Calculated properties

When the reactant-side complex (gas-phase ligand exchange, TiH2Br2 + BH3 → TiH3Br + BH2Br) (spin singlet) is calculated with ωB97X-D3(BJ), the Mayer bond order of the additional H–B bond between the two reactants is 0.69 and the Hirshfeld charge of the first reactant fragment is 0.08 e.